DFT results

With DFT (PBEsol), we obtain for Fe5Al6 (Immm, No. 71) (under biaxial strain of -1% in the (010) plane) a theoretical band gap of 0.00 eV.